compound & space group & method & remark & energy of mixing from BaHN and CaHN in the I4mm structure [meV/atom] \\
\hline
Ba3CaH4N4 & I4mm & PBE0 & doubtful: it includes the strain energy of another functional's geometry & 42.18 \\